First-principles data

hexagonal uranium sesquinitride; HISS; computed band gap 0.0 eV